GaRhSe3 (Pnma) | r2SCAN+rVV10 | nearest neighbours (Ga–Se) 2.39 Å | nearest neighbours (Rh–Se) 2.48 Å
MgV2O2F6 (C2) | r2SCAN+U | nearest neighbours (V–O) 1.64 Å | nearest neighbours (Mg–F) 1.89 Å | nearest neighbours (V–F) 1.92 Å
Ni5O8 (R-3m) | r2SCAN+U | nearest neighbours (Ni–O) 1.86 Å
SrCaAuSi3 (Fmmm) | r2SCAN | nearest neighbours (Si–Si) 2.35 Å | nearest neighbours (Au–Si) 2.40 Å | nearest neighbours (Sr–Si) 3.26 Å | nearest neighbours (Ca–Au) 3.29 Å
Ag8Zn4Ga (C2/m) | r2SCAN | nearest neighbours (Zn–Zn) 2.64 Å | nearest neighbours (Ag–Zn) 2.73 Å | nearest neighbours (Ag–Ga) 2.77 Å | nearest neighbours (Ag–Ag) 2.80 Å
NiRuRh2 (I4/mmm) | r2SCAN | nearest neighbours (Ni–Ru) 2.62 Å | nearest neighbours (Rh–Rh) 2.62 Å
CsPaCl6 (F-43m) | r2SCAN+rVV10 | nearest neighbours (Pa–Cl) 2.55 Å | nearest neighbours (Cs–Cl) 3.68 Å
YCuAgSi2 (I-4m2) | r2SCAN | nearest neighbours (Si–Si) 2.31 Å | nearest neighbours (Ag–Si) 2.48 Å | nearest neighbours (Cu–Si) 2.48 Å | nearest neighbours (Y–Si) 3.09 Å
Y5Si2Bi2 (Cmce) | r2SCAN+rVV10 | nearest neighbours (Y–Si) 2.93 Å | nearest neighbours (Y–Bi) 3.15 Å
PmPuO4 (R-3m) | r2SCAN | nearest neighbours (Pu–O) 2.12 Å | nearest neighbours (Pm–O) 2.42 Å
NaTl3Be2F8 (P-3m1) | r2SCAN | nearest neighbours (Be–F) 1.52 Å | nearest neighbours (Na–F) 2.31 Å | nearest neighbours (Tl–F) 2.60 Å
MnCo2Ga8 (Cmmm) | r2SCAN | nearest neighbours (Co–Ga) 2.37 Å | nearest neighbours (Ga–Ga) 2.49 Å | nearest neighbours (Mn–Ga) 2.50 Å
C12H8BrClN2O4 (P-1) | r2SCAN+rVV10 | nearest neighbours (C–Cl) 1.73 Å | nearest neighbours (C–Br) 1.90 Å
RbPbSb (P6_3mc) | r2SCAN+rVV10 | nearest neighbours (Pb–Sb) 3.00 Å | nearest neighbours (Rb–Sb) 3.59 Å
SrPuO2Cl (P21/m) | r2SCAN | nearest neighbours (Pu–O) 2.14 Å | nearest neighbours (Sr–O) 2.41 Å | nearest neighbours (Pu–Cl) 3.02 Å
LiMn2TiO6 (P1) | r2SCAN+U | nearest neighbours (Ti–O) 1.84 Å | nearest neighbours (Mn–O) 1.85 Å | nearest neighbours (Li–O) 1.99 Å
LaMg4Ni2 (Cmmm) | r2SCAN | nearest neighbours (Ni–Ni) 2.33 Å | nearest neighbours (Mg–Ni) 2.68 Å | nearest neighbours (La–Ni) 3.19 Å
Mn2CoRh9 (P4/mmm) | r2SCAN | nearest neighbours (Co–Rh) 2.64 Å | nearest neighbours (Rh–Rh) 2.64 Å | nearest neighbours (Mn–Rh) 2.67 Å
Pd5CdAs (P4/mmm) | r2SCAN | nearest neighbours (Pd–As) 2.49 Å | nearest neighbours (Pd–Cd) 2.83 Å
Cs2BeSe2 (Cmmm) | r2SCAN+rVV10 | nearest neighbours (Be–Se) 1.97 Å | nearest neighbours (Cs–Be) 3.55 Å
Fe3Ir (Immm) | r2SCAN | nearest neighbours (Fe–Fe) 2.52 Å | nearest neighbours (Fe–Ir) 2.55 Å
TiVGa2 (P4/mmm) | r2SCAN | nearest neighbours (V–Ga) 2.74 Å | nearest neighbours (Ti–Ti) 2.75 Å
Rb2CeScS4 (P2/m) | r2SCAN+rVV10 | nearest neighbours (Sc–S) 2.63 Å | nearest neighbours (Ce–S) 2.83 Å | nearest neighbours (Rb–S) 3.24 Å
BaAl2P2 (P21/m) | r2SCAN | nearest neighbours (Al–P) 2.40 Å | nearest neighbours (Ba–P) 3.15 Å